Compound & Symmetry & Case & Functional & Remark & Highest stable charge [e] & Lowest stable charge [e] \\
\hline
GaAl7N8 & Cm & interstitial B, an ordered alloy & HSE06 & a lower state may be missing; this method missed its lab check & 3 & -1 \\
h-BN & P6$_{3}$/mmc, no. 194 & S atom occupying a N lattice site & HSE06 & this method missed its lab check & 1 & -1 \\
3C-CSi & - & B atom occupying a Si lattice site & HSE06 & not checked against measurements & 0.00 & -1 \\
TeZn & - & Zr atom occupying a Zn lattice site & DD-RSH-CAM & - & 2 & -1 \\